Computed values

Calculations on La2RuAlO6 (space group P4/mmm) (at 3 GPa) with r2SCAN+rVV10 (remark: doubtful) yield a magnetization M of 0.1 μ_B/atom. With DFT-PBE, we obtain for Ba2Mn2Sb2O (space group P6_3/mmc) (-1.5% [0001] uniaxial strain) a magnetization M of 1.4 μ_B/atom.